Simulation summary

Q: What does HSE06 give for monoclinic K₂Cd₂F₂BrCl₃ (Pm, no. 6)?
A: The Cl–neighbour distance averaged over the 2 closest atoms is 2.675 Å and the Br–neighbour distance averaged over the 2 closest atoms is 2.787 Å.

Task: estimate the r2SCAN+SOC result for a (0 1 0)-oriented orthorhombic TaWMo₂ surface (Immm, no. 71) (t_film = 4.5 Å).
Answer: specific surface energy 3.06 J/m²

Task: estimate the GGA-PBEsol result for monoclinic Pb₈Se₃S₃ (C2/m, no. 12).
Answer: ρ 8.590 g/cc, average distance from each atom to its closest neighbor 2.927 Å, lattice parameter a 27.30 Å, b lattice parameter 4.012 Å, c 7.049 Å and angle β between the conventional lattice vectors a and c 94.39 °

Task: estimate the HSE06 result for PdZnF6 (R-3).
Answer: calculated bandgap energy 3.93 eV

Q: What does GGA-PBEsol give for a W dopant on a Sb site (W_Sb) in cubic Cu₃SbS₄ (P4̄3m, no. 215) (substitution level 1/4)?
A: The average DOS within approximately ±0.4 eV of the Fermi level is 0.291 states/eV per atom.

Q: What does GGA-PBEsol give for orthorhombic CoPtNi₄ (Cmmm, no. 65)?
A: The bulk modulus B_0 is 236 GPa.

Q: What does r²SCAN give for Mg3AgIn12 (P4/mmm)?
A: The average DOS within approximately ±0.4 eV of the Fermi level is 0.361 states/eV per atom.

Task: estimate the HSE06 result for a S dopant on a Te site (S_Te) in tetragonal Ti₅Te₄ (I4/m, no. 87) (substitution level 1/12) (remark: doubtful: it includes the strain energy of another functional's geometry).
Answer: substitution energy -1.09 eV

Q: What does HSE06 give for a neutral N vacancy (V_N) (next to 6 Hf) in monoclinic ScIn₂Hf₄N₇ (C2/m, no. 12) (cell size N_atoms = 28)?
A: The average DOS within approximately ±0.4 eV of the Fermi level is 0.203 states/eV per atom.

Task: estimate the r²SCAN result for a (0 1 0)-oriented orthorhombic ScNbP surface (Pnma, no. 62) (t_film = 5.3 Å).
Answer: average DOS within approximately ±0.2 eV of the Fermi level 0.657 states/eV per atom

Q: What does GGA-PBEsol give for a neutral Se vacancy (site 1 of 4) in a sheet of In7GaSe8 (32-atom cell) (remark: doubtful)?
A: The CBM depth below vacuum is 4.73 eV.

Q: What does rev-vdW-DF2 give for triclinic Ge₂ZrSnS₂Se₆ (P1, no. 1)?
A: The E_f is -0.48 eV atom⁻¹.

Task: estimate the GGA-PBEsol result for Y2ScAg (P4/mmm).
Answer: average DOS within approximately ±0.4 eV of the Fermi level 1.405 states/eV per atom

Task: estimate the optB86b-vdW result for the (100) surface of SrSnS2 (P21/m) (8.4 Å film) (remark: doubtful: it includes the strain energy of another functional's geometry).
Answer: specific surface energy 0.63 J/m²

Task: estimate the HSE06 result for orthorhombic Ga₅PSb₄ (Imm2, no. 44) (remark: doubtful: it includes the strain energy of another functional's geometry).
Answer: E_f -0.27 eV atom⁻¹

Q: What does r²SCAN give for a Pb dopant on a Ti site (Pb_Ti) in MAX-phase Ti₂AlN (Pb doping level: 2.78%)?
A: The lattice parameter a is 2.983 Å, the c is 13.73 Å, the mean dopant–neighbour distance over the 3 closest atoms is 2.661 Å and the volume change per atom is 1.295 %.